Calculated properties

Q: What does BEEF-vdW on rescaled rev-vdW-DF2 geometries give for O absorbed interstitially just under the (111) surface of Rh (oxygen overlayer of 14.2 atoms/nm² (8 per cell), most loosely bound atom at its most stable interstitial site within a depth of 2.15 Å, others left adsorbed) (remark: the same calculation in rev-vdW-DF2 missed its lab check on pure metals)?
A: The energy relative to adsorbed O is 1.29 eV.

Q: What does RPBE on rescaled rev-vdW-DF2 geometries give for subsurface interstitial O under the Ru(10-10) surface (the most weakly bound atom of an adsorbed layer of 4.3 O atoms/nm² (3 per cell), with the others left on the surface, most stable site 2.15 to 4.3 Å deep) (remark: the same calculation in rev-vdW-DF2 missed its lab check on pure metals)?
A: The energy relative to adsorbed O is 3.86 eV.

Q: What does r2SCAN+rVV10 on rescaled rev-vdW-DF2 geometries give for interstitial oxygen just below the silicon-terminated (011) surface of PtSi (axes b < a < c, O adlayer of 5.1 atoms/nm² (4 per cell), minimum-energy site ≤ 2.37 Å deep for the most weakly bound atom, with the rest left on the surface) (remark: the same calculation in rev-vdW-DF2 missed its lab check on pure metals; the layer reconstructs the surface, and other reconstructions may be lower; a whole plane shifted sideways, so it may depend on the slab's size; metastable, as a structure with a displaced host atom lies over 1 eV lower)?
A: The energy relative to adsorbed O is 2.99 eV.

Task: estimate the r2SCAN+rVV10 on rescaled rev-vdW-DF2 geometries result for interstitially dissolved subsurface O in TiN(100) (oxygen overlayer of 5.6 atoms/nm² (4 per cell), most loosely bound atom at its most stable interstitial site within a depth of 2.15 Å, others left adsorbed) (remark: the same calculation in rev-vdW-DF2 missed its lab check on pure metals; a host atom moved far off its site; reference state: metastable, as a structure with a displaced host atom lies lower).
Answer: energy relative to adsorbed O 2.67 eV

Q: What does BEEF-vdW on rescaled rev-vdW-DF2 geometries give for Al-terminated γ-TiAl(110) with subsurface interstitial O (indices of the four-atom cell, the most weakly bound atom of an adsorbed layer of 10.2 O atoms/nm² (7 per cell), with the others left on the surface, most stable site 2.15 to 5 Å deep) (remark: the same calculation in rev-vdW-DF2 missed its lab check on pure metals)?
A: The energy relative to adsorbed O is 0.80 eV.

Task: estimate the BEEF-vdW on rescaled rev-vdW-DF2 geometries result for O at a subsurface interstitial site of the CsCl-structured RuSi(110) surface terminated by both Ru and Si (oxygen overlayer of 9.6 atoms/nm² (7 per cell), most loosely bound atom at its most stable interstitial site within a depth of 2.15 Å, others left adsorbed) (remark: the same calculation in rev-vdW-DF2 missed its lab check on pure metals; the layer reconstructs the surface, and other reconstructions may be lower; a whole plane shifted sideways, so it may depend on the slab's size; metastable, as a structure with another adatom moved lies lower; reference state: metastable, as a structure with another adatom moved lies lower).
Answer: energy relative to adsorbed O 0.80 eV